First-principles data

| formula | symmetry | method | remark | ΔH_mix relative to SrSnF6 (P312) and SrGeF6 (P312) [meV atom⁻¹] |
|---|---|---|---|---|
| Sr3Sn2GeF18 | R32 | LAK | doubtful: it includes the strain energy of another functional's geometry | 1.034 |